Task: estimate the r2SCAN+rVV10 shifted to the HSE06 gap result for Br₈HgLi₃Tl₃ (#166).
Answer: refractive index extrapolated to infinite wavelength 2.07, clamped-ion dielectric permittivity ε(∞) 4.30, refractive index at a wavelength of 589 nm 2.16, Δn (long-wavelength limit) 0.081, Δn(589 nm) 0.091 and absorption threshold for vertical transitions at α = 1 μm⁻¹ 3.38 eV

Task: estimate the HSE result for BaMnS₂ (#62).
Answer: calculated Eg^dir 2.82 eV

Q: What does r²SCAN give for AgGe₄Pd₂ (#166)?
A: The average atomic basin volume of palladium from Bader analysis is 18.2 Å³, the average atomic basin volume of silver from Bader analysis is 19.7 Å³ and the average atomic basin volume of germanium from Bader analysis is 18.0 Å³.

Task: estimate the r²SCAN result for Al₅Pt₃Si (#15).
Answer: 400–700 nm absorption cross section per volume of a sphere in water in the small-particle limit 40 μm²/μm³ and 700–1350 nm absorption cross section per volume of a sphere in water in the small-particle limit 1.8 μm²/μm³